| Crystal | Space group | System | Theory | Remark | Result |
|---|---|---|---|---|---|
| cadmium metagermanate | #167 | (0001) plane strained biaxially by +1% | r2SCAN | - | hole eff. mass (directional harmonic avg.) 2.009 m_0; strain-induced change in total energy 2.940 meV per atom; mean in-plane stress σ∥ (positive = tensile) 4.758 GPa |
| ZrSiC2 | #186 | (10-10) plane strained biaxially by -3% | PBEsol | doubtful: the k-points may have missed a band edge, or a crossing of bands | hole eff. mass (directional harmonic avg.) 0.404 m_0 |
| HfPtS4 | #10 | - | LDA (VWN) | - | hole eff. mass (directional harmonic avg.) 0.555 m_0 |
| La3NbO7 | #63 | uniaxially strained by +2.4% along [100] | LDA (VWN) | - | hole eff. mass (directional harmonic avg.) 2.022 m_0 |
| CdZnSn2O6 | #146 | uniaxially strained by +0.75% along [0001] | PBEsol | - | hole eff. mass (directional harmonic avg.) 2.410 m_0; strain-induced change in total energy 0.252 meV per atom; uniaxial stress (tension positive) 1.067 GPa |
| Sr2HgB2O6 | R-3m | - | r2SCAN | doubtful | hole eff. mass (directional harmonic avg.) 1.331 m_0 |
| AgLiTaNbO6 | #146 | - | mBJ | doubtful | hole eff. mass (directional harmonic avg.) 2.356 m_0 |
| HfZr2O6 | C2 | - | r2SCAN | doubtful | hole eff. mass (directional harmonic avg.) 2.192 m_0 |